Simulation summary

r²SCAN run on RhLiSi2 (space group P4/nmm) finished: volume per atom = 14 Å³ per atom
GGA-PBEsol run on anti-Ruddlesden–Popper Bi2Ca4O, (100) biaxial strain, ε = +4.5% finished: computed bandgap energy = 0.5 eV
r²SCAN run on ZnHg2PbSe4 (space group R3m) finished: computed minimum direct band gap = 0.407 eV
CHGNet 0.3.0 (machine-learned potential) run on MoPbF6 (space group P312), ε_[0001] = -1.5%, uniaxial finished: volume per atom = 18 Å³ per atom
HSE run on Al4CN2S (space group I-42m) finished: density = 2.977 g/cm³, ⟨d_NN⟩ = 1.972 angstrom, a-axis length = 4.681 angstrom, lattice parameter c = 9.165 angstrom, mean bond length between the S site and its 4 nearest neighbours = 2.264 angstrom
GGA-PBEsol run on WCo7 (space group Fm-3m), -1% biaxial strain in the (001) plane finished: elastic strain energy = 1.860 meV atom⁻¹, half-trace of the in-plane stress tensor (compression negative) = -2.847 GPa
PET-OMat-S (machine-learned potential) run on Cu3MnTe4 (space group P-43m) finished: wavenumber of the lowest-lying optical phonon at the Brillouin zone centre (negative if imaginary) = 50.35 cm^-1
GGA-PBEsol run on HfRe3S4Te4 (space group R3m) finished: computed bandgap energy = 0.0 eV
MS-PBEl run on MoSrTeO6 (space group P312), cell parameters taken from SrMnTeO6 finished: CBM effective mass = 2.62 m₀
r²SCAN run on TaNbRuCo3 (space group R3m) finished: a-axis length = 4.757 angstrom, lattice parameter c = 12.47 angstrom, density = 11.25 g/cm³, ⟨d_NN⟩ = 2.539 angstrom
GGA-PBEsol run on RbZnAuTe2 (space group Cmme), +2.4% biaxial strain in the (010) plane finished: elastic strain energy = 3.325 meV atom⁻¹, half-trace of the in-plane stress tensor (compression negative) = 0.700 GPa
HSE12s run on NiCoFe2Mn (space group Fmm2) finished: magnetic moment per atom = 2.5 μB/atom